With harmonic transition-state theory on optB88-vdW//rev-vdW-DF2, we obtain for *MoO<sub>2</sub>Cl<sub>2</sub> + *Si → *MoO<sub>2</sub>Cl + *SiCl on Mo(111) (remark: the same calculation in rev-vdW-DF2 missed its lab check on barriers; a lower minimum than the products' lies just after the saddle) a log10 of the backward rate constant in s⁻¹ (300 °C, per site at unit coverages) of 13.1.